Calculated properties

- Cs₃InBr₄ (space group No. 139): r2SCAN-L mean electron effective mass 0.72 electron masses